gas-phase protolysis MoH2(EtCp)2 + HCl → MoH2(EtCp)Cl + EtCpH, EtCpH: 1-ethylcyclopentadiene by ωB97X-D3(BJ) -> length of the new molybdenum–chlorine bond in the first reaction product 2.25 Å, Mayer bond order of the new Mo-Cl bond in the first product 0.99, Hirshfeld charge of Mo in the first product 0.41 e, H-C distance (new bond, second product) 1.11 Å, H-C Mayer BO (bond formed, product 2) 0.92
intermediate of the gas-phase protolysis MoCp2Cl2 + N2H4 → Mo(NH2NH)Cp2Cl + HCl, 2S + 1 = 1, sole reacting bonds: old H-N, new Mo-N by ωB97X-D3(BJ) -> length of the Mo–Cl bond that is cleaved in the reaction 3.92 Å, Mayer bond order for the molybdenum–chlorine bond that undergoes cleavage in the reaction 0.07, length of the H–N bond that is cleaved in the reaction 1.06 Å, Mayer bond order for the hydrogen–nitrogen bond that undergoes cleavage in the reaction 0.80, separation of the molybdenum and nitrogen atoms between which the reaction forms a bond 2.20 Å, Mayer bond order of the new Mo–N bond made by the reaction 0.69